Computed values

compound & case & method & remark & Sb 3d XPS chemical shift vs. Sb on the Ge site (q = +1) [eV] & initial-state component of the Sb 3d XPS chemical shift, referenced to antimony substituting for germanium in the +1 charge state [eV] & final-state contribution to the Sb 3d core-level shift relative to Sb on the Ge site in charge state +1 [eV] \\
\hline
Ge & P_Ge-Sb_Ge, at the measured lattice, charge 0, atom: Sb with 3 Ge at 2.62 to 2.63 Å, part of the defect & r²SCAN ΔSCF & such values missed their lab check, which had only other elements; one k-point can split like atoms by about 0.3 eV & -0.94 & -0.97 & 0.03 \\